1. Lu1 Mg4 Rh4 Sc1 (space group Cmmm, #65), (010)-oriented surface: r2SCAN work function 3.07 eV